With DD-PBE0 on HSE06 geometries, we obtain for S incorporated on the O sublattice neighboring Sr incorporated on the Hf sublattice in baddeleyite-type HfO₂ (charge -1, spin 1/2, on the O site with 3 Hf at a mean 2.08 Å, about C1 symmetry, nucleus: Hf with 7 O at 2.06 to 2.25 Å and 1 S at 2.73 Å, 2.73 Å from the atom with the most spin) (remark: this charge is never the stable one; the isotropic part lacks core polarization) an A_iso(¹⁷⁷Hf) of -11.0 MHz and a dipolar ¹⁷⁷Hf hyperfine coupling constant T (A∥ = a_iso + 2T) of 0.31 MHz. With PBEsol on HSE06 geometries, we obtain for W on Hf's site next to Y on Zr's site in HfZrO4 [Pc] (polar orthorhombic phase, Hf and Zr in alternate (001) planes, charge -1, spin 1, about C1 symmetry, nucleus: Hf with 7 O at 2.03 to 2.26 Å, 3.48 Å from the atom with the most spin) (remark: hardly checked against measurements for such a metal; the isotropic part lacks core polarization) an A_iso(¹⁷⁷Hf) of 6.71 MHz and a dipolar ¹⁷⁷Hf hyperfine coupling constant T (A∥ = a_iso + 2T) of 0.29 MHz.